Simulation summary

Compound; Symmetry; Theory; Result
Ti2Nb6O11; C2/m; r2SCAN+U; crystallographic density D_x 6.10 g/cm^3
Cr2TaC2P; P63/mmc, #194; PBEsol; "crystallographic density D_x 8.96 g/cm^3; E_compound − E_competing phases 106 meV atom⁻¹; N(E_F) 0.43 per eV per atom"
TiPt3Sb5; C2/m; r2SCAN+rVV10; "crystallographic density D_x 10.36 g/cm^3; E_compound − E_competing phases 190 meV atom⁻¹; energy of cohesion 4.59 eV atom⁻¹; N(E_F) 0.36 per eV per atom"
K3CrH7; Fmm2; r2SCAN; "crystallographic density D_x 1.94 g/cm^3; E_compound − E_competing phases 29 meV atom⁻¹; energy of cohesion 2.28 eV atom⁻¹"